Computed values

Ni2Fe3 [No. 71] | MACE-MPA-0 (machine-learned potential) | Hill shear modulus 65.74 GPa | Hill-averaged Young's modulus 173.0 GPa | Poisson's ratio ν_H in the Hill approximation 0.316 | polycrystalline P-wave velocity 5.455 km s⁻¹ | polycrystalline transverse sound velocity 2.830 km s⁻¹ | Θ_D (elastic) 417.4 K [measured: Fe0.60Ni0.40 (alloy, Fm-3m): shear modulus 72 GPa (paramagnetic-state modulus)]
Ag2Ni5 [I4/mmm] | MACE-MPA-0 (machine-learned potential) | Hill shear modulus 46.34 GPa | Hill-averaged Young's modulus 126.0 GPa | elastic constant C11 230.3 GPa | elastic constant C12 88.80 GPa | elastic constant C13 140.7 GPa | elastic constant C33 154.9 GPa
TaRhNi2 [No. 123] | PET-OMAD-S (machine-learned potential) | Hill shear modulus 110.0 GPa | Hill-averaged Young's modulus 284.6 GPa | elastic constant C11 362.6 GPa | elastic constant C12 192.7 GPa | elastic constant C13 161.1 GPa | elastic constant C33 327.4 GPa
Ti4WRu3 [No. 139] | SevenNet-l3i5 (machine-learned potential) | Hill shear modulus 65.37 GPa | Hill-averaged Young's modulus 178.4 GPa | elastic constant C11 308.6 GPa | elastic constant C12 175.6 GPa | elastic constant C13 173.4 GPa | elastic constant C33 315.0 GPa
Hf4O2AsTe [No. 187] | SevenNet-l3i5 (machine-learned potential) (remark: doubtful: it relaxed to a cell whose proportions differ from the given one's by over 8%) | Hill shear modulus 40.58 GPa | Hill-averaged Young's modulus 111.9 GPa | elastic constant C11 291.3 GPa | elastic constant C12 190.9 GPa | elastic constant C13 129.3 GPa | elastic constant C33 129.9 GPa
Hf2ZrSe4S2 [Cm] | PET-MAD-S 1.6 (machine-learned potential) | Hill shear modulus 29.76 GPa | Hill-averaged Young's modulus 72.89 GPa | frequency of the highest optical mode at Γ in the computed cell 351.8 cm-1 | ΔH_mix relative to Hf2ZrS6 (Cm) and Hf2ZrSe6 (Cm) 2.740 meV per atom | Poisson's ratio ν_H in the Hill approximation 0.225 | polycrystalline P-wave velocity 3.686 km s⁻¹
Ge3SSe2 [C2/c] | DFT-PBEsol | Hill shear modulus 49.42 GPa | Hill-averaged Young's modulus 119.3 GPa | Poisson's ratio ν_H in the Hill approximation 0.207 | polycrystalline P-wave velocity 4.947 km s⁻¹ | polycrystalline transverse sound velocity 3.008 km s⁻¹ | Θ_D (elastic) 360.5 K
Li2CuAsS4 [No. 121] | DFT-PBEsol | Hill shear modulus 18.61 GPa | Hill-averaged Young's modulus 49.52 GPa | elastic constant C11 71.65 GPa | elastic constant C12 48.76 GPa | elastic constant C13 34.48 GPa
Cr6Al2GaC3 [No. 12] | MACE-MPA-0 (machine-learned potential) | Hill shear modulus 96.47 GPa | Hill-averaged Young's modulus 248.5 GPa | frequency of the highest optical mode at Γ in the computed cell 581.8 cm-1 | ΔH_mix relative to Cr2AlC (R-3m) and Cr2GaC (R-3m) -1.376 meV per atom | Poisson's ratio ν_H in the Hill approximation 0.288 | polycrystalline P-wave velocity 7.404 km s⁻¹
CaSnS2 [P4/mmm] | DFT-PBEsol | Hill shear modulus 33.15 GPa | Hill-averaged Young's modulus 84.39 GPa | elastic constant C11 108.5 GPa | elastic constant C12 56.34 GPa | elastic constant C13 20.16 GPa | elastic constant C33 146.7 GPa
InSc3O6 [No. 148] | DFT-PBEsol | Hill shear modulus 71.86 GPa | Hill-averaged Young's modulus 185.2 GPa | elastic constant C11 293.2 GPa | elastic constant C12 132.0 GPa | elastic constant C13 77.59 GPa
Ni2SnO4 [No. 227] | DFT-PBEsol (remark: not the ground state) | Hill shear modulus 47.75 GPa | Hill-averaged Young's modulus 131.9 GPa | elastic constant C11 227.2 GPa | elastic constant C12 164.2 GPa | elastic constant C44 63.11 GPa | maximum local spin moment 1.537 μ_B
TiCoCuIn [F-43m] | PET-OMat-S (machine-learned potential) | Hill shear modulus 36.07 GPa | Hill-averaged Young's modulus 99.19 GPa | elastic constant C11 156.8 GPa | elastic constant C12 120.0 GPa | elastic constant C44 56.47 GPa | Poisson's ratio ν_H in the Hill approximation 0.375
SrSc2ZrO6 [No. 164] | DFT-PBEsol | Hill shear modulus 51.30 GPa | Hill-averaged Young's modulus 138.2 GPa | elastic constant C11 209.2 GPa | elastic constant C12 110.4 GPa | elastic constant C13 116.4 GPa
ScTiCu2 [No. 51] | SevenNet-l3i5 (machine-learned potential) (remark: doubtful) | Hill shear modulus 37.63 GPa | Hill-averaged Young's modulus 101.5 GPa | Poisson's ratio ν_H in the Hill approximation 0.349 | polycrystalline P-wave velocity 5.332 km s⁻¹ | polycrystalline transverse sound velocity 2.568 km s⁻¹ | Θ_D (elastic) 341.1 K
K2MgPbTe4 [No. 121] | DFT-PBEsol | Hill shear modulus 9.46 GPa | Hill-averaged Young's modulus 24.37 GPa | elastic constant C11 33.20 GPa | elastic constant C12 12.34 GPa | elastic constant C13 9.54 GPa | elastic constant C33 44.41 GPa